When the silicon vacancy in sinoite (disilicon dinitride oxide) (charge -3, spin 1/2, about C1 symmetry, nucleus: N with 3 Si at 1.69 to 1.75 Å, 2.79 Å from the atom with the most spin) is calculated with DD-PBE0 on HSE06 geometries, the isotropic ¹⁴N hyperfine coupling a is 3.04 MHz, the axial ¹⁴N hyperfine coupling b (A∥ = a + 2b) is 1.61 MHz, the quadrupole coupling eQVzz/h of ¹⁴N is -2.19 MHz and the net spin on the atom (in its Voronoi cell) is 0.025 electrons.
We ran DD-PBE0 on HSE06 geometries on a defect pair of an oxygen-on-nitrogen substitution and a boron-on-silicon substitution in beta-trisilicon tetranitride (charge -1, spin 1/2, on the N site with 3 Si at a mean 1.74 Å, about C1 symmetry, nucleus: N with 3 Si at 1.71 to 1.74 Å, 2.86 Å from the atom with the most spin) (remark: this charge is never the stable one) and found that its isotropic ¹⁴N hyperfine coupling a is 18.6 MHz, its axial ¹⁴N hyperfine coupling b (A∥ = a + 2b) is 1.07 MHz, its quadrupole coupling eQVzz/h of ¹⁴N is -2.16 MHz and its net spin on the atom (in its Voronoi cell) is 0.038 electrons.
We ran PBEsol on HSE06 geometries on a defect pair of a native nitrogen interstitial and interstitial hydrogen in wurtzite gallium(III) nitride (charge +1, spin 1/2, about C1 symmetry, nucleus: N with 1 N at 1.34 Å and 2 Ga at 1.91 to 1.92 Å, part of the defect and with the most spin) and found that its isotropic ¹⁴N hyperfine coupling a is 17.6 MHz, its axial ¹⁴N hyperfine coupling b (A∥ = a + 2b) is 29.7 MHz, its quadrupole coupling eQVzz/h of ¹⁴N is -3.09 MHz and its net spin on the atom (in its Voronoi cell) is 0.568 electrons.
We ran DD-PBE0 on HSE06 geometries on C on N's site next to a vacancy of Al in wurtzite AlN in P63mc (charge -1, spin 1/2, about Cs symmetry, nucleus: N with 4 Al at 1.88 to 1.90 Å, 2.91 Å from the atom with the most spin, mean of 2 alike) (remark: this charge is never the stable one) and found that its isotropic ¹⁴N hyperfine coupling a is 3.37 MHz, its axial ¹⁴N hyperfine coupling b (A∥ = a + 2b) is 2.13 MHz, its quadrupole coupling eQVzz/h of ¹⁴N is -0.05 MHz and its net spin on the atom (in its Voronoi cell) is 0.036 electrons.